{"formula": "NaBa2O", "sg": "Cmme", "xc": "r²SCAN+rVV10", "unscreened plasma energy of free electrons [eV]": 2.41, "least unscreened plasma energy over polarisations [eV]": 2.11, "lowest plasmon [eV]": 3.09, "width of clear window above plasmon [eV]": 0.76, "plasmonic quality −ε1/ε2 at 633 nm": 1.4, "sunlight absorbed by an opaque piece [%]": 46}
{"formula": "ZrSe2Cl12", "sg": "Fdd2", "xc": "r²SCAN+SOC", "r2SCAN gap with the coupling [eV]": 3.16}
{"formula": "RbK3As2O5", "sg": "Cm", "xc": "r2SCAN meta-GGA", "nearest neighbours (As–O) [Å]": 1.73, "nearest neighbours (K–O) [Å]": 2.60, "nearest neighbours (Rb–O) [Å]": 2.88}
{"formula": "Sr2Rh3O8", "sg": "C2/m", "xc": "r2SCAN meta-GGA", "mean Bader charge (Sr) [e]": 1.65, "mean Bader charge (Rh) [e]": 1.59, "mean Bader charge (O) [e]": -1.01}
{"formula": "ZrPdSi", "sg": "P21/m", "xc": "r2SCAN meta-GGA", "states at the Fermi level [per eV per atom]": 0.29}
{"formula": "Ni3(PO4)2", "sg": "P-1", "xc": "r²SCAN+U", "bulk over shear modulus": 2.33, "longitudinal sound speed [km/s]": 6.02, "transverse sound speed [km/s]": 3.15, "mean sound speed [km/s]": 3.52, "Debye temperature [K]": 473, "minimum lattice thermal conductivity [W/(m K)]": 1.4}
{"formula": "V4FeRu3", "sg": "Pmmm", "case": "99Ru Mössbauer spectrum", "xc": "r2SCAN meta-GGA", "mean isomer shift against Ru metal [mm/s]": 0.14}
{"formula": "MnCo2Al3", "sg": "P4/mmm", "xc": "r2SCAN meta-GGA", "elastic constant (C11) [GPa]": 215, "elastic constant (C12) [GPa]": 89.1, "elastic constant (C13) [GPa]": 83.4, "elastic constant (C33) [GPa]": 233, "elastic constant (C44) [GPa]": 145, "elastic constant (C66) [GPa]": 147}
{"formula": "Hf5TiC6", "sg": "C2/m", "xc": "r2SCAN meta-GGA", "computed band gap with spin-orbit coupling [eV]": 0.00}
{"formula": "Li4MgCd3", "sg": "P-4m2", "xc": "r2SCAN meta-GGA", "permittivity at 633 nm (ε1)": -10, "permittivity at 633 nm (ε2)": 2.3}
{"formula": "C12H18N2O4", "sg": "P-1", "xc": "r²SCAN+rVV10", "formation energy [eV/atom]": -0.3}
{"formula": "Fe4Pd4Pt", "sg": "I4/mmm", "xc": "r2SCAN meta-GGA", "colour CIELAB (L*)": 84, "colour CIELAB (a*)": -1, "colour CIELAB (b*)": 1, "colour CIELAB (C*)": 1}
{"formula": "Mg30ZnTiO32", "sg": "P4/mmm", "xc": "HSE06 hybrid DFT", "computed band gap [eV]": 1.8}
{"formula": "TiCoGa", "sg": "P-62m", "xc": "r2SCAN meta-GGA", "permittivity at 633 nm (ε1)": 10, "permittivity at 633 nm (ε2)": 32}
{"formula": "TaNbCr4", "sg": "F-43m", "xc": "r2SCAN meta-GGA", "mean Bader charge (Ta) [e]": 0.68, "mean Bader charge (Nb) [e]": 0.83, "mean Bader charge (Cr) [e]": -0.38}
{"formula": "Ca2RhIr3P4", "sg": "P-4m2", "xc": "r2SCAN meta-GGA", "computed band gap with spin-orbit coupling [eV]": 0.00}